| Formula | System | Theory | Remark | Shortest bond from adsorbate S to surface W [Å] |
|---|---|---|---|---|
| BuSH adsorbed on W(110), with half a layer of O in threefold hollows (2×1) | coverage 0.88 per nm², intact | vdW-DF2 | at best metastable, as a reacted form is lower in r2SCAN+rVV10 | 2.80 |